At the r2SCANh level, LiInSe2 (LISe) (space group R-3m) shows a total magnetic moment per atom of 0.0 Bohr magnetons per atom.
According to r2SCAN+rVV10, TiSBr (space group F-43m) has a total magnetic moment per atom of 0.0 Bohr magnetons per atom.
At the r2SCAN+D4 level, NH2Se2Br2 (space group P-1) shows a total magnetic moment per atom of 0.0 Bohr magnetons per atom.
At the r2SCANh level, BiLi5O5 (space group C2/m) shows a total magnetic moment per atom of 0.0 Bohr magnetons per atom.
According to PBE, AuLi5O4 (space group C2/m) has a total magnetic moment per atom of 0.0 Bohr magnetons per atom.
According to r2SCAN+rVV10, Pb2ZnMoO6 (space group Cm) has a total magnetic moment per atom of 0.0 Bohr magnetons per atom.
According to HSE06, CdSO4 (cadmium(II) sulfate) (space group Cmcm) has a total magnetic moment per atom of 0.0 Bohr magnetons per atom.
At the r2SCAN level, Fe3Ni4As4 (space group C2/m) shows a total magnetic moment per atom of 0.0 Bohr magnetons per atom.